Calculated properties

RPBE//rev-vdW-DF2 predicts that RuO(cymene) adsorbed on Ru(10-11) (cymene: p-cymene) (remark: the same calculation in rev-vdW-DF2 missed its lab check; an adsorbate's ring lies on the surface, and has nearly left its metal) has a formation energy (reference phases: Ru(s), CH4(g), H2O(g), H2(g)) of 10.55 eV.